Simulation summary

When TaTiSi4 (Amm2) is calculated with DFT-PBE, the DOS within ~0.2 eV of E_F is 0.453 states/eV per atom.